bare Cu(111) surface, ordered monolayer of the thiol C6H6S (R-SH → RS* + ½ H2, R = phenyl), Γ = 4.55 molecules nm⁻², 2/cell | r2SCAN+rVV10 on rev-vdW-DF2 geometries (remark: this kind of calculation missed its lab check; without the metal adatoms that real thiolates bind; such changes were mostly too negative) | work function change upon coating -1.36 eV
bare (0001) surface of α-Al2O3, ordered monolayer of the thiol C11H25NS (R-SH → RS* + H*, R = 11-aminoundecyl, H* on a surface anion), Γ = 3.41 molecules nm⁻², 2/cell | optB88-vdW on rev-vdW-DF2 geometries (remark: this kind of calculation missed its lab check; such changes were mostly too negative) | ΔWF upon coating (vacuum-level offset, band bending not included) 1.33 eV
bare Mo(110) surface, ordered monolayer of the amine C4H11N (R-NH2 → RNH2*, R = butyl), Γ = 4.77 molecules nm⁻², 1/cell | optB88-vdW on rev-vdW-DF2 geometries (remark: this kind of calculation missed its lab check; such changes were mostly too negative; noisy by about 0.05 eV) | work function change upon coating -2.64 eV
clean (100) facet of TiN, ordered monolayer of the phosphonic acid C12H11O3P (R-PO(OH)2 → RPO3H* + ½ H2, R = biphenyl-4-yl), Γ = 3.2 molecules nm⁻², 2/cell | rev-vdW-DF2 (remark: this kind of calculation missed its lab check; such changes were mostly too negative) | work function change upon coating -0.36 eV
bare W(110) surface, ordered monolayer of the phosphonic acid C10H6F17O3P (R-PO(OH)2 → RPO3* + H2, R = 1H,1H,2H,2H-perfluorodecyl), Γ = 2.36 molecules nm⁻², 1/cell | rev-vdW-DF2 (remark: this kind of calculation missed its lab check; such changes were mostly too negative) | work function change upon coating -0.66 eV
bare Ru(0001) surface, ordered monolayer of the thiol C6H6S (R-SH → RS* + ½ H2, R = phenyl), Γ = 3.97 molecules nm⁻², 2/cell | rev-vdW-DF2 (remark: this kind of calculation missed its lab check; such changes were mostly too negative) | work function change upon coating -2.12 eV
bare (-111) surface of the monoclinic polymorph of HfO2, ordered monolayer of the alcohol C18H38O (R-OH → RO* + H*, R = octadecyl, H* on a surface anion), Γ = 4.58 molecules nm⁻², 2/cell | BEEF-vdW on rev-vdW-DF2 geometries (remark: this kind of calculation missed its lab check; such changes were mostly too negative; protons moved, so the layer isn't quite the equation's product) | ΔWF upon coating (vacuum-level offset, band bending not included) -1.75 eV
bare Ag(111) surface, ordered monolayer of the phosphonic acid C4H11O3P (R-PO(OH)2 → RPO3H* + ½ H2, R = butyl), Γ = 3.97 molecules nm⁻², 2/cell | r2SCAN+rVV10 on rev-vdW-DF2 geometries (remark: this kind of calculation missed its lab check; such changes were mostly too negative) | work function change upon coating -0.54 eV
bare (001) surface of the monoclinic polymorph of WO3, ordered monolayer of the thiol C11H24OS (R-SH → RS* + H*, R = 11-hydroxyundecyl, H* on a surface anion), Γ = 3.69 molecules nm⁻², 2/cell | BEEF-vdW on rev-vdW-DF2 geometries (remark: this kind of calculation missed its lab check; such changes were mostly too negative; protons moved, so the layer isn't quite the equation's product) | ΔWF upon coating (vacuum-level offset, band bending not included) -1.37 eV
clean anatase TiO2(101) surface, ordered monolayer of the thiol C12H23F3S (R-SH → RS* + H*, R = 12,12,12-trifluorododecyl, H* on a surface anion), Γ = 3.45 molecules nm⁻², 2/cell | rev-vdW-DF2 (remark: this kind of calculation missed its lab check; such changes were mostly too negative; protons moved, so the layer isn't quite the equation's product) | ΔWF upon coating (vacuum-level offset, band bending not included) -0.37 eV